DFT results

According to r²SCAN, Ca<sub>3</sub>Ga<sub>2</sub>Ge<sub>2</sub> in C2/m has a nearest neighbours (Ga–Ge) of 2.49 Å, a nearest neighbours (Ca–Ge) of 3.04 Å and a nearest neighbours (Ca–Ga) of 3.06 Å.